DFT results

- MgO, N dopant on an O site paired with a N dopant on an O site, ground-state structure at each charge state q: HSE06 (remark: not checked against measurements) (2+/3+) level relative to the valence band maximum 1.35 eV, pressure derivative of the (+3/+2) level position above the valence-band maximum -48 meV/GPa, pressure coefficient of E_C − ε(+3/+2) 113 meV/GPa
- amorphous-phase Ga2O3, reaction Ga-O + HBr → Ga-Br + H-O of one molecule with one Ga-O bond, single 1.96 Å bond picked for low TS energy, attacked Ga 5-fold coordinated by O, leaving O 3-fold coordinated by Ga with its other bonds at 95° and 106° to this one: rev-vdW-DF2 on r²SCAN+rVV10 geometries (remark: the same calculation in r2SCAN+rVV10 missed its lab check on reaction energies; a learned potential made the glass; other bonds change too; the search is unsure in glasses with a metal; the molecule falls apart with no barrier; includes a lasting rearrangement of the glass) E(product) − E(empty glass) − E(free molecule) -0.78 eV